Simulation summary

N on Si's site near the interface of SiO2 on Si(001), 1.5 Å into the Si from interface 2, at a site bonded to 2 O + 2 Si by DFT-r2SCAN (remark: one site in one model; shallow levels aren't counted; a nearby site is lower; a lower state of another sort isn't counted; includes a wider rearrangement of the stack; its rebonding leaves an atom further out short of a bond) => stable charge state q for E_F = E_V (Si) 0.00 e, q(E_F = E_C), Si -1 e